Computed values

Ga3AlN2As2 (space group P3m1), Si substituting for As (next to 1 Al and 3 Ga), 1 in 8 | PBEsol | N(E) within ~0.4 eV of EF: 0.154 states/eV per atom